According to r2SCAN, Cd2Mg2SeTe3 (R3m) has a lowest ω_opt(Γ) (< 0 if imaginary) of 25.46 1/cm, an average high-frequency dielectric constant of 5.924 and a directionally averaged long-wavelength refractive index of 2.434.
According to PET-OMat-S (machine-learned potential), HgPd2Pt2 (Immm) has a lowest ω_opt(Γ) (< 0 if imaginary) of 56.38 1/cm.
According to EAM (force field), epsilon-Fe (+0.75% biaxial strain in the (11-20) plane) has a lowest ω_opt(Γ) (< 0 if imaginary) of 93.70 1/cm.
At the HSE06 level, KRhSe2 (R-3m) shows a lowest ω_opt(Γ) (< 0 if imaginary) of 99.25 1/cm.
According to HSE06, HfZr2Zn3 (P4/mmm) has a lowest ω_opt(Γ) (< 0 if imaginary) of 87.18 1/cm.
At the LDA level, AlGaS2Se (Cm) shows a lowest ω_opt(Γ) (< 0 if imaginary) of 87.80 1/cm.
At the r2SCAN level, SeZn (+3% uniaxial strain along [001], other dimensions held) shows a lowest ω_opt(Γ) (< 0 if imaginary) of 193.3 1/cm, an average high-frequency dielectric constant of 6.457 and a directionally averaged long-wavelength refractive index of 2.541. Measurements on unstrained SeZn (F-43m) find an electronic permittivity of 5.7. Measurements on unstrained SeZn (zincblende, F-43m) find a refractive index of 2.66 (wavelength within 546-633 nm).
At the PBEsol level, FeH2Ti2 (I4/mmm) shows a lowest ω_opt(Γ) (< 0 if imaginary) of 191.8 1/cm.
At the r2SCAN level, In2GaAsSb2 (P3m1) shows a lowest ω_opt(Γ) (< 0 if imaginary) of 25.56 1/cm.
At the r2SCAN level, wurtzite CdS shows a lowest ω_opt(Γ) (< 0 if imaginary) of 42.30 1/cm, a mean κ_lat (T = 300 K) of 14.77 W m-1 K-1, a phonon thermal conductivity perpendicular to the c-axis at room temperature of 14.57 W m-1 K-1, a lattice thermal conductivity in the c direction at room temperature of 15.17 W m-1 K-1 and an average lattice thermal conductivity of the isotopically pure crystal at room temperature of 15.54 W m-1 K-1. Experimentally, CdS (P63mc) has a thermal conductivity of 15.9 W/(m K) (hexagonal, single crystal, 298 K), a thermal conductivity of 14 W/(m K) (greenockite, in the basal plane) and a thermal conductivity of 0.2 W/(cm K) (wurtzite, along c).
At the PET-MAD-S 1.6 (machine-learned potential) level, Bi2NiPd8Pt (C2/m) shows a lowest ω_opt(Γ) (< 0 if imaginary) of 62.99 1/cm.
At the PBEsol level, HfSiO4 (I41/amd) (+1.5% uniaxial strain along [001]) shows a lowest ω_opt(Γ) (< 0 if imaginary) of 139.3 1/cm.